Computed values

Within HSE06 (partly with r2SCAN force constants) + T-matrix and Boltzmann transport, Cr on C's site in 4H-SiC (P63mc) (4H polytype, quasi-cubic (k) C site, neutral, 2 unpaired electrons, Cr relaxed off the site, like an interstitial beside a vacancy, averaged over directions) (remark: the same calculation in r2SCAN missed its lab check; leaves out scattering by the defect's spin or reorientation; from a small supercell, whose images affect the defect strongly) is found to have a κL at 300 K with 1 × 10¹⁷ defects/cm³ of 468 W m-1 K-1, a 300 K lattice thermal conductivity at a defect density of 1E18 cm-3 of 442 W m-1 K-1, a lattice thermal conductivity κl (300 K, 1e19 defects/cm³) of 328 W m-1 K-1 and a kph (300 K, defect conc. 1e20 cm⁻³) of 163 W m-1 K-1.

A B-for-O substitution in c-In2O3 (charge state +5, off-site B (interstitial–vacancy-like), free-carrier scattering neglected, defect concentration 1×10²⁰ cm⁻³) was studied in r2SCAN + T-matrix and Boltzmann transport (remark: this method missed its lab check on dopants that give free carriers), where its LTC at 300 K with the defect modelled solely by its mass difference ΔM equals 13.4 W m-1 K-1.